## CH2NH(ads) → CHNH(ads) + H(ads) on Al/Cu-terminated θ-CuAl2(101)
optB88-vdW//rev-vdW-DF2 results
remark: not checked against measurements
reaction energy for separately adsorbed reactants and products: 0.45 eV

## transition state of the gas-phase protolysis Rh(CH2CHCH2)3 + CH3C(O)OH → Rh(CH2CHCH2)2(CH3C(O)O) + CH3CHCH2, on the S = 0 spin surface
ωB97X-D3(BJ) results
imaginary frequency magnitude: 1363 cm⁻¹
Hirshfeld group charge Q of the atoms originating from the first reactant: 0.12 e

## C-type scandium(III) oxide, fluorine on the oxygen site, spin magnetic moments of 0 and 1 μB in charge states +1 and 0, respectively
r2SCAN results
remark: such values missed their lab check
structural relaxation energy of the q = +1 state from the atomic positions of the q = 0 state: 1.18 eV
electron–phonon coupling strength (Huang–Rhys factor) in charge state +1, from the geometry of charge state 0: 24
ħω_eff, charge state q = +1, along the +1/0 configuration coordinate: 43 meV
ħω_eff, charge state q = 0, along the +1/0 configuration coordinate: 38 meV
free-to-bound emission linewidth at 0 K (hole capture in charge state 0): 0.61 eV

## the aqueous cleavage of the Ge-N bond of GeF3-NH2 (a cluster model of the oxidised surface of a nitride of Ge) by OH⁻, 3 further explicit waters, etchant at 1 mol/L, associative path
ωB97M-V/SMD//B3LYP-D4 results
remark: this method missed its lab check
G(reactant complex) − G(separated reactants) at 25 °C: 32.7 kJ/mol
free energy of TS1 (Ge–O formation with H transfer) relative to the isolated reactants at 25 °C: 38.2 kJ/mol
free energy of intermediate 1 (adduct) at 25 °C with respect to the separated reactants: -96.1 kJ/mol
Gibbs free energy change from the separated reactants to the second intermediate, an adduct, at 25 °C: -69.4 kJ/mol
free energy at 25 °C of the third activated complex (2 hydrogen transfers) with the separated reactants taken as zero: -65.7 kJ/mol
ΔG(INT3, adduct) vs. separated reactants at 25 °C: -137.1 kJ/mol

## Hf0.5Zr0.5O2 in the antipolar Pbca structure, dual-substituted on the cation sublattice with 6.25% Mg and 12.5% Ta, zero pressure, one Hf13Zr13Ta4Mg2O64 SQS
r2SCAN+rVV10 results
average AIM (Bader) charge of Ta: 3.03 e
average AIM (Bader) charge of Hf: 2.73 e
average AIM (Bader) charge of Zr: 2.69 e
average AIM (Bader) charge of Mg: 1.78 e
average AIM (Bader) charge of O: -1.34 e

## 4H-silicon carbide [#186], nickel on the silicon site, 4H polytype, hexagonal silicon site, q = -2, 2 unpaired spins
r2SCAN results
on-site force constant of Ni along the softest direction: 12.3 eV/Å²
on-site force constant of Ni along the intermediate principal axis: 12.9 eV/Å²
on-site force constant of Ni along the stiffest direction: 12.9 eV/Å²

## reaction 5 Sc(N(CH3)2)3(g) + 9/2 SiCl4(g) → Sc5Si3(s) + 11 CH3NCH2(g) + 3/2 SiCl2(g) + 4 HCN(g) + 4 CH4(g) + 15 HCl(g)
CCSD(T) with measured sublimation enthalpies and rev-vdW-DF2's formation energy of the solid results
heat of reaction at 298 K (ΔH): 26.92 eV

## gallium(III) nitride [#186], N recoil, WZ, PKA coordinated by 4 Ga, 192 atoms, 0 K, [0.11 0.08 -0.19 -1] recoil, 10° to a PKA→bonded neighbor vector, impact parameter b = 0.3 Å for Ga 1.9 Å downrange, single run, E_PKA = 32.6 eV
r2SCAN molecular dynamics results
time to peak potential energy: 5.5 fs
displacement of the primary knock-on atom from its lattice site at maximum potential energy: 0.93 Å
d_min(Ga–Ga) reached in the cell: 2.10 Å
d_min(Ga–N) reached in the cell: 1.11 Å
d_min(N–N) reached in the cell: 1.26 Å

## O_i near the a-HfO2/1L-WS2 interface, 0.3 Å into the monolayer WS2 from interface 1, bonded to 3 Hf at charge +1, bonded to 3 Hf at charge -2, Fermi level at the VBM of monolayer WS2, against O2 molecules
HISS results
remark: one site in one model; the defect moves or rebonds away from this site; its depth differs with its charge; not checked against measurements
E_form(q = +1): 0.35 eV

## a-InGaZnO (In:Ga:Zn = 2:1:1), nearest metal to an H on metal at an O vacancy holding one H (charge -1; with two electrons trapped on metals)
HSE06 ΔSCF on r2SCAN geometries results
remark: not checked against measurements; a learned potential made the glass; most sites may ionize in a larger cell; some sites include a lasting rearrangement of the glass; most sites are probably less stable than at charge +1
1σ spread of the In 3d core-level binding-energy shift over 10 sites where that atom is In: 0.21 eV
1σ spread of the Zn 2p core-level binding-energy shift over 13 sites where that atom is Zn: 0.29 eV

## nitrogen vacancy with an added oxygen atom near the interface of Si3N4 deposited on the polar faces of Al0.25Ga0.75N, 1.4 Å into amorphous Si3N4 from interface 2 (N face, (000-1), of Al0.25Ga0.75N)
HISS results
remark: one site in one model; not checked against measurements
energy required to remove the O atom to a free neutral atom at fixed defect charge +1: 7.79 eV
energy required to remove the O atom to a free neutral atom at fixed defect charge 0: 7.46 eV
energy required to remove the O atom to a free neutral atom at fixed defect charge -1: 7.34 eV
energy gain upon attaching an isolated oxygen atom with the electron chemical potential at the VBM of Al0.25Ga0.75N: 7.79 eV
binding energy with respect to free atomic oxygen for a mid-gap Fermi level in Al0.25Ga0.75N (positive means favourable): 7.79 eV
energy gain on capture of a neutral O atom from vacuum (Fermi level at the Al0.25Ga0.75N conduction-band minimum, positive if exothermic): 7.34 eV

## gallium(III) arsenide, titanium interstitial, charge +2, spin 1, about C3v symmetry, nucleus: As with 4 Ga at 2.48 to 2.52 Å and 1 Ti at 2.87 Å, 2.87 Å from the atom with the most spin, mean of 3 alike
HSE06 results
quadrupole coupling constant e²qQ/h of ⁷⁵As: -28.0 MHz
EFG asymmetry parameter η: 0.15
N↑ − N↓ in the atom's Voronoi cell: 0.055 electrons
s-orbital spin population in the atom's PAW sphere: 0.001 electrons
p contribution to the site's PAW-sphere spin magnetisation: 0.022 electrons

## a-InGaZnO4 (low density, 5.24 g/cc), hydroxyl's O at interstitial H (charge +1)
LAK with a full core hole on r2SCAN geometries results
remark: such values missed their lab check; a learned potential made the glass; some sites aren't minima in HSE06; some sites include a lasting rearrangement of the glass
O K-edge XAS centroid (528–548 eV, 1 eV broadening, calibrated to the measured ZnO peak), averaged over the 5 sites bonded to 1 In and 1 Ga: 539.46 eV
center of gravity of the O K-edge absorption from 528 to 548 eV (mean of the 3 sites coordinated to 1 In, 1 Ga and 1 Zn, with 1 eV broadening, energy scale calibrated to the measured ZnO peak): 539.28 eV
center of gravity of the O K-edge absorption from 528 to 548 eV (mean of the 3 sites coordinated to 3 Zn, 1 eV broadening, energy scale calibrated to the measured ZnO peak): 539.21 eV
chemical shift of the O K-edge NEXAFS onset from the same atom's defect-free value, mean across 36 sites: 1.98 eV
edge-onset shift ΔE in the O K-edge absorption spectrum versus the same atom in the defect-free host, lowest of 36 sites: 1.26 eV

## baddeleyite (zirconium oxide), lanthanum on the zirconium site next to nitrogen on the oxygen site, charge +3, spin 1/2, on the O site with 3 Zr at a mean 2.09 Å, about C1 symmetry, nucleus: Zr with 7 O at 2.02 to 2.30 Å and 1 N at 2.58 Å, 2.58 Å from the atom with the most spin
DD-PBE0 on HSE06 geometries results
N↑ − N↓ in the atom's Voronoi cell: 0.003 electrons

## amorphous In-Ga-Zn oxide (In:Ga:Zn = 1:3:6), O atom (bonded to 1 In and 3 Zn; 3.41 Å from the defect) at interstitial H (charge +1; as a hydroxyl; nearest metals Zn at 2.4 Å, Zn at 2.4 Å, Zn at 2.5 Å, In at 2.8 Å and Ga at 2.8 Å)
r2SCAN results
remark: not checked against measurements; a learned potential made the glass; includes a lasting rearrangement of the glass; without the cell's charged background, about 0.2 eV higher per unit of positive charge; with the core hole its sign may differ
O 1s binding energy shift without final-state effects, relative to the O average in the defect-free film: -0.24 eV
ΔEB(O 1s, initial state) with respect to the same site in the defect-free cell: 0.00 eV

## CuAu-ordered GaAlAs2 [P-4m2], Rh on Al's site, an ordered alloy
HSE06 results
spectral width of the emission at room temperature (e⁻ capture, initial q = 0): 0.23 eV